compound & space group & case & functional & remark & result & expt. \\
\hline
In2Al5As4Bi3 & R3m & - & DFT-r2SCAN & without LO-TO splitting & highest optical phonon frequency at Γ 362 cm-1 & - \\
Y$_6$AsPS$_4$ & C2/m, No. 12 & - & DFT (LDA) & - & density of states within about 0.4 eV of the Fermi energy 0.374 states/eV per atom & - \\
Ga$_2$AlP$_3$ & I$\bar{4}$m2, No. 119 & external pressure of 6 GPa & DFT-PBEsol & - & minimum optical phonon frequency ω$_{min}$ at the Γ point (imaginary modes negative) 86.88 cm-1; mean κ$_{lat}$ (T = 300 K) 47.55 W/(m K); κ$_{lat}$ ⊥ c at 300 K 51.27 W/(m K); average lattice thermal conductivity of the isotopically pure crystal at 300 K 48.85 W/(m K) & - \\
c-boron nitride & - & +1.2% uniaxial strain parallel to [001] & DFT (LDA) & - & calculated electronic band gap 4.30 eV & unstrained BN (cubic, F-43m): band gap = 6.5 eV (300 K) \\